When the $\mathrm{Mg_{Ga}}$-$\mathrm{V_{Ga}}$ complex in GaP (charge -2, atom: P with 2 Ga at 2.40 to 2.41 Å, 1 P at 2.42 Å and 1 Mg at 2.69 Å, 1.8 Å from the defect) is calculated with DFT-r2SCAN, the P Bader charge q (ground state) is -0.69 e and the Δq$_{Bader}$(P) relative to the pristine bulk is 0.11 e. We ran DFT-r2SCAN on the $\mathrm{C_{P}}$-$\mathrm{P_{In}}$ complex in InP (charge -1, atom: P with 1 C at 1.73 Å, part of the defect) and found that its P Bader charge q (ground state) is 0.88 e and its Δq$_{Bader}$(P) relative to the pristine bulk is 1.70 e. When Al on Si's site next to P on Si's site in ZrSiO4 (space group I41/amd) (charge 0, atom: P with 4 O at 1.54 Å, part of the defect) is calculated with DFT-r2SCAN, the P Bader charge q (ground state) is 3.75 e.